Simulation summary

With HSE06 hybrid DFT, we obtain for Bi$_6$AuO$_{12}$ (space group R$\bar{3}$) a computed band gap of 0.0 eV. Calculations on InAsSe$_3$ (space group C2/m) with r²SCAN+rVV10 yield a nearest neighbours (As–Se) of 2.44 Å and a nearest neighbours (In–Se) of 2.64 Å.